{"formula": "shorted metal-ferroelectric-metal structure of Pca2_1 Hf0.5Zr0.5O2(001) with W(111) as top and bottom electrodes", "case": "8-cation-layer monodomain ordered-alloy film, abrupt interfaces, body-centered cubic tungsten strained to match, cubic fluorite as the polarization reference", "xc": "PBEsol with a finer k-mesh on r²SCAN+rVV10 geometries", "remark": "the same calculation in HSE06 missed its lab check; the electrode is strained by up to 6.7%", "electron barrier Φ_e at the interface with positive bound polarization charge [eV]": 2.09, "hole barrier Φ_h at the interface with positive bound polarization charge [eV]": 1.97}
{"formula": "a shorted capacitor of wurtzite Al0.86B0.14N (0001) between Ta-ended TaN(111) electrodes", "case": "8 cation planes thick, ordered alloy with zigzag chains of the rarer cation, rock-salt TaN strained to fit the film, single domain", "xc": "PBEsol with a finer k-mesh on r²SCAN+rVV10 geometries", "remark": "the same calculation in HSE06 missed its lab check; an interface reacted", "Schottky barrier for electrons Φ_Bn (P away from the contact) [eV]": 1.82, "electron barrier Φ_e at the interface with positive bound polarization charge [eV]": 1.91, "Φ_p (P pointing away from the interface) [eV]": 2.60, "hole barrier Φ_h at the interface with positive bound polarization charge [eV]": 2.52}
{"formula": "a shorted capacitor of polar (Pca21) Hf0.5Zr0.5O2 (001) between Ti-ended TiN(111) electrodes", "case": "8 cation planes thick, ordered alloy, rock-salt TiN strained to fit the film, abrupt single-domain model, polarization counted from cubic fluorite, with W in place of the metal of the electrode's first plane at its top interface, polarized away from the top interface", "xc": "spin-polarized r²SCAN+rVV10 on geometries relaxed without spin", "remark": "the same calculation in HSE06 missed its lab check; the film became distorted at an interface", "Schottky barrier for electrons Φ_Bn (P away from the contact) [eV]": 1.33, "electron barrier Φ_e at the interface with positive bound polarization charge [eV]": 0.37, "Φ_p (P pointing away from the interface) [eV]": 3.24, "hole barrier Φ_h at the interface with positive bound polarization charge [eV]": 4.19}
{"formula": "(0001)-oriented wurtzite Al0.67Sc0.33N between short-circuited titanium-terminated TiN(111) electrodes", "case": "8 cation planes thick, ordered alloy with zigzag chains of the rarer cation, rock-salt TiN strained to fit the film, abrupt single-domain model, with 1/3 N removed and 1/3 O added for each outermost cation at its top interface, polarized away from the top interface", "xc": "PBEsol with a finer k-mesh on r²SCAN+rVV10 geometries", "remark": "the same calculation in HSE06 missed its lab check; the electrode is strained by up to 5.6%; a band edge may be pinned at the Fermi level", "Schottky barrier for electrons Φ_Bn (P away from the contact) [eV]": 0.25, "electron barrier Φ_e at the interface with positive bound polarization charge [eV]": 1.54, "Φ_p (P pointing away from the interface) [eV]": 2.70, "hole barrier Φ_h at the interface with positive bound polarization charge [eV]": 1.40}
{"formula": "slab of Pca2_1 Hf0.5Zr0.5O2(111) in contact on both sides with the (111) surface of short-circuited platinum electrodes", "case": "6 cation planes thick, ordered alloy, fcc Pt strained to fit the film, abrupt single-domain model, polarization counted from cubic fluorite, with Al in place of all the outermost cations and 1/2 O removed for each outermost cation at its top interface, polarized toward the top interface", "xc": "RPBE on r²SCAN+rVV10 geometries", "remark": "the same calculation in HSE06 missed its lab check; an electrode reconstructed", "Schottky barrier for electrons Φ_Bn (P away from the contact) [eV]": 2.20, "electron barrier Φ_e at the interface with positive bound polarization charge [eV]": 2.64, "Φ_p (P pointing away from the interface) [eV]": 1.96, "hole barrier Φ_h at the interface with positive bound polarization charge [eV]": 1.51}
{"formula": "(0001)-oriented wurtzite-type AlN between Ru(0001) electrodes at zero bias", "case": "8 cation planes thick, hcp Ru strained to fit the film, abrupt single-domain model, with 1/3 N added for each outermost cation at its top interface, polarized toward the top interface", "xc": "LDA on r²SCAN+rVV10 geometries", "remark": "the same calculation in HSE06 missed its lab check", "Schottky barrier for electrons Φ_Bn (P away from the contact) [eV]": 2.68, "electron barrier Φ_e at the interface with positive bound polarization charge [eV]": 2.60, "Φ_p (P pointing away from the interface) [eV]": 1.64, "hole barrier Φ_h at the interface with positive bound polarization charge [eV]": 1.72}
{"formula": "wurtzite Al0.67Sc0.33N(0001) thin-film capacitor with its top and bottom Mo(110) electrodes shorted together", "case": "8 cation planes thick, ordered alloy with zigzag chains of the rarer cation, bcc Mo strained to fit the film, abrupt single-domain model, with W in place of the metal of the electrode's first plane at its top interface, polarized toward the top interface", "xc": "RPBE on r²SCAN+rVV10 geometries", "remark": "the same calculation in HSE06 missed its lab check", "Schottky barrier for electrons Φ_Bn (P away from the contact) [eV]": 0.95, "electron barrier Φ_e at the interface with positive bound polarization charge [eV]": 1.34, "Φ_p (P pointing away from the interface) [eV]": 2.06, "hole barrier Φ_h at the interface with positive bound polarization charge [eV]": 1.67}
{"formula": "a shorted capacitor of polar (Pca21) ZrO2 (001) between W(110) electrodes", "case": "8 cation planes thick, bcc W strained to fit the film, abrupt single-domain model, polarization counted from cubic fluorite, with 1 O removed for each outermost cation at its top interface, polarized away from the top interface", "xc": "PBEsol on r²SCAN+rVV10 geometries", "remark": "the same calculation in HSE06 missed its lab check", "Schottky barrier for electrons Φ_Bn (P away from the contact) [eV]": 1.05, "electron barrier Φ_e at the interface with positive bound polarization charge [eV]": 1.64, "Φ_p (P pointing away from the interface) [eV]": 2.80, "hole barrier Φ_h at the interface with positive bound polarization charge [eV]": 2.22}
{"formula": "shorted metal-ferroelectric-metal structure of Pca2_1 Hf0.5Zr0.5O2(001) with Ta-terminated TaN(111) as top and bottom electrodes", "case": "8 cation planes thick, ordered alloy, rock-salt TaN strained to fit the film, abrupt single-domain model, polarization counted from cubic fluorite, with 1/2 O removed and 1/2 F added for each outermost cation at its top interface, polarized toward the top interface", "xc": "HSE06 band edges on the r²SCAN+rVV10 line-up", "remark": "this method missed its lab check; an electrode reconstructed", "Schottky barrier for electrons Φ_Bn (P away from the contact) [eV]": 1.28, "electron barrier Φ_e at the interface with positive bound polarization charge [eV]": 2.00, "Φ_p (P pointing away from the interface) [eV]": 4.50, "hole barrier Φ_h at the interface with positive bound polarization charge [eV]": 3.78}